Calculated properties

With rev-vdW-DF2, we obtain for W3Te4S2 (P1, #1) (remark: doubtful: it includes the strain energy of another functional's geometry) a mixing energy relative to WS2 and WTe2 in the R3m structure of 17.84 meV atom⁻¹.